First-principles data

Q: What does DFT-PBE give for B4 Co3 Hf1 (P63/m)?
A: The a-axis lattice constant is 7.243 Å and the c-axis lattice parameter is 3.211 Å.